{"compound": "ε-Ag3Sn", "system": "+0.8% isotropic strain within the (010) plane", "method": "PBE", "longest Ag–neighbour distance in the first coordination sphere [Å]": 3.090, "ε⊥ (normal to the (010) plane) [%]": -0.725}